Calculated properties

formula, space group, case, method, remark, result, observed
Ba4Mn3O10, Cmce, at 600 K, r2SCAN+U, -, cubic anharmonicity of the forces at classical thermal amplitudes as a percentage of the harmonic term 21; Γ_4ph as a percentage of Γ_total for heat-carrying phonons 15; tunnelling contribution as a percentage of thermal conductivity 31, -
Mg2ZnO3, Cmc21, -, r2SCAN, -, "RMS atomic displacement (Mg, a axis, 298 K) 0.076 angstrom; b-axis RMS displacement of Mg at 298 K 0.075 angstrom; root-mean-square displacement of magnesium along the c axis at 298 K 0.083 angstrom; RMS atomic displacement (Zn, a axis, 298 K) 0.079 angstrom; b-axis RMS displacement of Zn at 298 K 0.079 angstrom; root-mean-square displacement of zinc along the c axis at 298 K 0.084 angstrom", -
LiSrPO4, P61, -, r2SCAN, signs depend on the cell's orientation, d33 (SHG) -0.94 pm/V; d31 (SHG) 0.24 pm/V, -
Sn2Se3, Cc, at T = 300 K, r2SCAN+rVV10, -, phonon frequency at which cumulative κ_lat reaches 50% of the total 24 cm^-1; phonon frequency at which cumulative κ_lat reaches 90% of the total 74 cm^-1, -
Ru4Al3B2, P4/mmm, -, HSE06 with spin–orbit coupling, -, equilibrium electron-hole pair density of the undoped crystal at 300 K 3.6e+21 cm^-3; equilibrium electron-hole pair density of the undoped crystal at 600 K 3.7e+21 cm^-3; equilibrium electron-hole pair density of the undoped crystal at 900 K 3.8e+21 cm^-3, -
InSbSe3, Cmc21, holes, r2SCAN with spin–orbit coupling, "The undoped crystal's own electrons and holes change the coefficient by 10 μV/K or more up to 10¹⁸ per cm³ at 600 K and up to 10¹⁹ at 900 K, and the second set's often at heavier doping and lower temperature too. Those values, of which some even have their sign reversed, hang on the gap, and on giving electrons and holes the same relaxation time. r2SCAN usually makes a gap too narrow. HSE06 gives these bands a gap of 0.58 eV", thermopower S with 1e+18 carriers/cm³ at 900 K -4 μV/K; thermopower S with 1e+19 carriers/cm³ at 900 K 244 μV/K; thermopower S with 1e+20 carriers/cm³ at 900 K 266 μV/K; thermopower S with 1e+21 carriers/cm³ at 900 K 102 μV/K, -
Ag2HgGeTe2S2, C2, -, HSE06 with spin–orbit coupling, -, undoped electrical conductivity over relaxation time at 600 K 0.0021 ×10¹⁸ per Ω m s; undoped electrical conductivity over relaxation time at 900 K 0.049 ×10¹⁸ per Ω m s, -
La3InO6, Cmc21, -, r2SCAN, -, "RMS atomic displacement (O, a axis, 298 K) 0.096 angstrom; b-axis RMS displacement of O at 298 K 0.090 angstrom; root-mean-square displacement of oxygen along the c axis at 298 K 0.087 angstrom", -
rock-salt GaN, Fm-3m, -, r2SCAN, -, ω_max 674 cm^-1; highest longitudinal-optic mode frequency at the Brillouin zone centre 673 cm^-1; phonon band center 334 cm^-1; θ_D (from mean phonon frequency) 640 K; max. phononic bandgap width 0 cm^-1; vibrational energy at 0 K 62.1 meV atom⁻¹, "GaN (P63mc): Debye temperature = 600 K (298 K); GaN (wurtzite, P63mc): zone-centre LO phonon = 743 cm⁻¹ (E1)"
SrHf(PO4)2, C2/m, -, r2SCAN, -, percent a-axis strain at 1% volumetric strain 0.55; Δb/b (%) per 1% ΔV/V 0.10; % change in c per 1% change in cell volume 0.34, -
AuIn5Te8, C2, -, r2SCAN+rVV10 and r2SCAN, signs depend on the cell's orientation, piezoelectric matrix element d14 (strain-charge form) -1.8 pC/N; piezoelectric matrix element d16 (strain-charge form) -7.3 pC/N; piezoelectric matrix element d21 (strain-charge form) -4.7 pC/N; piezoelectric matrix element d22 (strain-charge form) 1.2 pC/N; piezoelectric matrix element d23 (strain-charge form) 3.8 pC/N; piezoelectric matrix element d25 (strain-charge form) -2.7 pC/N, -
HfTi3N4, Pm-3m, "N 1s core level, reference: TiN, in space group 225", r2SCAN, -, binding energy below the Fermi energy 397.29 eV; XPS chemical shift 0.12 eV; initial-state component of the XPS chemical shift 0.04 eV; final-state screening contribution to the chemical shift 0.08 eV, -
AgMnCrS4, Imma, -, r2SCAN, -, vib. free energy (50 K) 42 meV atom⁻¹; vib. free energy (100 K) 39 meV atom⁻¹; vib. free energy (200 K) 25 meV atom⁻¹; vib. free energy (298 K) 1 meV atom⁻¹; vib. free energy (600 K) -113 meV atom⁻¹; vib. free energy (1000 K) -322 meV atom⁻¹, -
BaPd2Si2, Cmcm, -, r2SCAN, -, intraband plasma frequency Ω_p 3.4 eV; RMS Fermi speed 0.63 ×10⁶ m/s; N_↑(E_F) + N_↓(E_F) 0.26 per eV per atom; λ 0.28; transport e-ph coupling strength (λ_tr) 0.31; λ_tr-weighted median phonon energy 15 meV, -
double perovskite Sr2CaUO6, -, conduction electrons, HSE06 with spin–orbit coupling, "The electrons are so heavy that they may hop rather than move in bands, which the calculation assumes", thermopower S with 1e+18 carriers/cm³ at 300 K -789 μV/K; thermopower S with 1e+19 carriers/cm³ at 300 K -590 μV/K; thermopower S with 1e+20 carriers/cm³ at 300 K -392 μV/K; thermopower S with 1e+21 carriers/cm³ at 300 K -190 μV/K, -
NaIO3, Pnma, -, r2SCAN, -, centroid of the Na-projected phonon DOS 192 cm^-1; centroid of the I-projected phonon DOS 187 cm^-1; centroid of the O-projected phonon DOS 405 cm^-1, -